| Formula | Space group | Method | Volume [Å³ per atom] |
|---|---|---|---|
| V2WCr3 | Cmmm, #65 | r2SCAN | 13.2 |
| stannite CuZn2InS4 | I-42m | r2SCAN | 20.4 |